DFT results

r2SCAN+rVV10 gives the etch step (*O)3Si(NH2) + HF(g) + HF(g) → (*O)2SiF(NH2) + *OH + HF(g) (HF breaking the Si-O back bond, with a second HF as the proton's relay) on α-cristobalite SiO2(101) with 4.9 × 10¹⁴ NH2 cm⁻² (lateral cell size: 1.63 nm²) (remark: the surface is metastable, as it has a lower form) an equilibrium length of the product's new Si-F bond of 1.58 Å and an equilibrium length of the product's new O-H bond of 0.97 Å. r2SCAN+rVV10 predicts that the etch step (*Si)2(*SiH)SiF + F(g) → (*Si)(*SiH)SiF2 + *Si• (F• breaking the Si-Si back bond) on Si(100) 2×1 with both atoms of every dimer bearing one H (in-plane supercell area: 1.18 nm2) has a d_Si-F (new bond, product) of 1.60 Å.